Calculated properties

- the gas-phase reaction Al(MeCp)(CH3)2 → Al(CH3)2 + MeCp: ωB97M(2)//PBE0-D3(BJ) (remark: not checked against measurements) 298 K enthalpy of reaction 335.4 kJ/mol